{"compound": "Na5NpO6", "space_group": "C2/m", "system": "Cl substitutional on O (site 1 of 2), 1 of 18 replaced", "method": "r2SCAN", "net μ_spin per cell [Bohr magnetons]": 1, "maximum site-projected spin moment [Bohr magnetons]": 0.986}
{"compound": "Li2FeAlO4", "space_group": "Pmn21", "system": "neutral Li vacancy, 32-atom supercell", "method": "PBEsol", "net μ_spin per cell [Bohr magnetons]": 19, "maximum site-projected spin moment [Bohr magnetons]": 3.744}
{"compound": "Cs2KMoF6", "space_group": "Fm-3m", "system": "Ra substitutional on Cs, 1 of 6 replaced", "method": "HSEsol", "net μ_spin per cell [Bohr magnetons]": 8, "maximum site-projected spin moment [Bohr magnetons]": 1.936}
{"compound": "Ta2Cr2O11", "space_group": "R-3m", "system": "H substitutional on O (site 3 of 3), 1 of 22 replaced", "method": "rVV10", "net μ_spin per cell [Bohr magnetons]": 0.996}
{"compound": "FeNiSnO4", "space_group": "Imma", "system": "neutral Ni-on-Sn antisite defect, 28-atom supercell", "method": "optPBE-vdW", "remark": "doubtful: the run may have ended in a false, metastable or unconverged electronic or spin state", "net μ_spin per cell [Bohr magnetons]": 12}
{"compound": "BSF", "space_group": "Amm2", "system": "Cl substitutional on S, 1 of 8 replaced", "method": "r²SCAN+D3(BJ)", "remark": "doubtful: the moment doesn't fit the electron count, so bands are partly filled on this k-mesh", "net μ_spin per cell [Bohr magnetons]": 0.590, "maximum site-projected spin moment [Bohr magnetons]": 0.050}
{"compound": "zinc-blende mercury(II) sulfide", "system": "Pd substitutional on Hg, 1 of 16 replaced", "method": "r²SCAN+rVV10", "net μ_spin per cell [Bohr magnetons]": 2.074, "maximum site-projected spin moment [Bohr magnetons]": 0.809}
{"compound": "BaAg2F8", "space_group": "I422", "system": "neutral Ag vacancy, 33-atom cell", "method": "PBEsol", "net μ_spin per cell [Bohr magnetons]": 3, "maximum site-projected spin moment [Bohr magnetons]": 0.709}
{"compound": "Ca3V2O8", "space_group": "C2/m", "system": "Au substituting for V, 1 in 8", "method": "r2SCAN", "net μ_spin per cell [Bohr magnetons]": 2, "maximum site-projected spin moment [Bohr magnetons]": 0.540}
{"compound": "Al3PAs2", "space_group": "P63mc", "system": "Si substitutional on As (site 1 of 2), 1 of 16 replaced", "method": "r²SCAN+D3(BJ)-ATM", "remark": "doubtful: the moment doesn't fit the electron count, so bands are partly filled on this k-mesh", "net μ_spin per cell [Bohr magnetons]": 0.556, "maximum site-projected spin moment [Bohr magnetons]": 0.133}
{"compound": "Te4O9", "space_group": "R-3", "system": "Pt substitutional on Te (6-fold site), 1 of 8 replaced", "method": "rev-vdW-DF2", "net μ_spin per cell [Bohr magnetons]": 1.999, "maximum site-projected spin moment [Bohr magnetons]": 0.528}
{"compound": "diarsenic triselenide (As2Se3)", "space_group": "C2/m", "system": "Ti substitutional on As (6-fold site), 12.5% Ti doping", "method": "PBEsol+SOC", "remark": "doubtful: the moment doesn't fit the electron count, so bands are partly filled on this k-mesh", "net μ_spin per cell [Bohr magnetons]": 0.507, "maximum site-projected spin moment [Bohr magnetons]": 0.427, "magnitude of the largest atomic orbital magnetic moment [Bohr magnetons]": 0.020}